First-principles data

r²SCAN run on double perovskite Ba2ScOsO6 finished: volume = 13.6 Å³ per atom
r²SCAN run on tetragonal PtSe in P4_2/m finished: volume = 19.9 Å³ per atom
r2SCAN+U run on monoclinic KPuO(PO4) in C2/c finished: volume = 15.3 Å³ per atom
r²SCAN run on rhombohedral LaHfZn17 in R3m finished: volume = 15.4 Å³ per atom